Simulation summary

Formula  Case  Functional  Ru-F distance (bond that the reaction breaks) [Å]  Ru-F Mayer bond order (bond that the reaction breaks)  H-O distance (bond that the reaction breaks) [Å]  H-O Mayer bond order (bond that the reaction breaks)  Ru-O distance (bond that the reaction forms) [Å]  Ru-O Mayer bond order (bond that the reaction forms)
reactant complex of the protolysis reaction RuOF4 + CH3CH(CH3)OH → RuO(CH3CH(CH3)O)F3 + HF in the gas phase  singlet  ωB97X-D3(BJ)  1.86  0.79  0.97  0.94  2.29  0.38